Computed values

With r2SCAN meta-GGA, we obtain for an O atom (neighbours Ga at 1.86 Å (which has 4 O), In at 2.07 Å (4 O), In at 2.23 Å (6 O); 2.83 Å from the defect) at an O vacancy (charge +1; the missing O was bonded to 1 In, 1 Ga and 2 Zn; nearest metals Ga at 1.8 Å, Zn at 2.0 Å, In at 2.3 Å, Zn at 2.6 Å and Ga at 3.5 Å) in reduced-density amorphous InGaZnO4 (ρ = 5.53 g cm⁻³) (remark: not checked against measurements; a learned potential made the glass; this form is never the stable one in HSE06) an isotropic component of the ¹⁷O hyperfine tensor of -63.8 MHz, a principal ¹⁷O hyperfine coupling constant of smallest magnitude of -51.9 MHz, an intermediate-magnitude principal component of the oxygen-17 hyperfine interaction of -52.3 MHz and a ¹⁷O hyperfine principal value (largest in magnitude) of -87.2 MHz.